At the rev-vdW-DF2 level, the band of the Al-O stretch of OH bonded to Al (mixed with the bend of OH bonded to Al; motion of the slab's own bonds; the higher in wavenumber of 2 such; 2 modes per cell) on AlN(0001) surface with 75% of the surface Al sites terminated by OH and 25% by H₂O (1.0 nm² surface cell) (remark: the slab has an unscreened polarization field) shows an intensity-weighted centroid of the harmonic frequencies of 789 cm⁻¹. According to ωB97X-D3(BJ), the TS of the ligand exchange RhCl₃(g) + In(CH₃)₃(g) → Rh(CH₃)Cl₂(g) + In(CH₃)₂Cl(g) (S = 0 pathway) has an interatomic distance R(Rh-Cl) of the cleaving bond of 2.26 Å, a Mayer bond order of the scissile rhodium–chlorine bond of 0.85, an interatomic distance R(In-C) of the cleaving bond of 2.59 Å, a Mayer bond order of the scissile indium–carbon bond of 0.19, a distance between the Rh and C atoms of the bond being made of 2.09 Å and a Mayer bond order between the bond-forming Rh and C atoms of 0.89. At the HSE06-D3(BJ) on r²SCAN+rVV10 geometries level, HfSSe over HfSe₂ (S, Hf and Se planes from the bottom up) under AbC AcB-to-AbC BaC sliding (sites labeled bottom to top, uppercase for anions and lowercase for cations, strained to the same lattice parameter) (remark: not checked against measurements) shows a change in the electrostatic potential jump, upper minus lower vacuum of -51.5 mV and a reversible 2D polarisation P⊥ (half the absolute change in perpendicular dipole moment per unit area) of 0.228 pC/m. According to r²SCAN+rVV10, the band of the antisymmetric deformation of CH3 bonded to N (2 modes per cell) at the reacting site after the step NMe2* → NMe* + CH3* (earlier: NMe2 is adsorbed alone) on clean Mo(110) (1.1 nm² surface cell) (remark: such values missed their lab check in r2SCAN+rVV10; the product may have lower forms) has an intensity-weighted centroid of the harmonic frequencies of 1461 cm⁻¹ and a ν̃_harm with H replaced by ²H of 1052 cm⁻¹. According to DD-r²SCAN + one-dimensional multiphonon theory with HSE06 coupling, a N interstitial defect in ordered Hf₀.₅Zr₀.₅O₂ in #7 (M_tot = 0 μ_B at q = -1, M_tot = 1 μ_B at q = -2) (remark: one charge is never the lowest (negative U); the host also self-traps holes; other routes probably dominate; such values missed their lab check badly, and real capture can be far faster) has a hole-capture cross section of the -2 charge state at 300 K, direct multiphonon process of 1.7e-21 cm². According to r²SCAN + transition-state theory with a kT/h prefactor, a vacant O site near the interface of SiO₂ on both polar faces of GaN (1.1 Å into the amorphous SiO2 from interface 2, the N face, (000-1), of GaN against SiO2, total charge 0, reaction: Si-Si + H2 → Si-H + H-Si) (remark: one path at one site in one model; not checked against measurements) has a decadic logarithm of the forward rate constant in 1/s, corrected for zero-point energy, at 125 °C of -18.7, a decadic logarithm of the forward rate constant in 1/s, corrected for zero-point energy, at 400 °C of -5.6, a log10(k_reverse [s⁻¹]) at 125 °C, incl. ZPE of -8.3 and a log10(k_reverse [s⁻¹]) at 400 °C, incl. ZPE of 0.6. At the HISS level, Zr_Al near the a-ZrO₂/a-Al₂O₃ interface (0.8 Å into the amorphous Al2O3 from interface 1, at a site bonded to 5 O, Fermi level at the VBM of amorphous ZrO2, against hcp Zr and fcc Al) (remark: one site in one model; includes a wider rearrangement of the stack; not converged with the cell's size; a hybrid's energy for a metal is a doubtful reference; not checked against measurements) shows a ΔHf (q = +1) of -4.04 eV, a ΔHf (q = 0) of 0.79 eV and a ΔHf (q = -1) of 6.00 eV. At the r²SCAN+rVV10 level, a single Ti adatom on Ir(111) under 1.5% of biaxial compression shows a minimum adatom–Ir distance in the ground-state adsorption geometry of 2.37 Å, a had at the global-minimum site (zero at the clean surface's outermost atom) of 1.84 Å, a net atomic charge from Bader analysis at the most stable site of 1.34 e, an abs(ms) of the adatom from Hirshfeld partitioning, lowest-energy adsorption site of 0.00 μ_B and an energy in the hcp hollow less that in the fcc hollow of -0.220 eV.